[PBEsol] SrMnSO6 [P312, no. 149]: minimum optical phonon frequency ω_min at the Γ point (imaginary modes negative) = 131.3 1/cm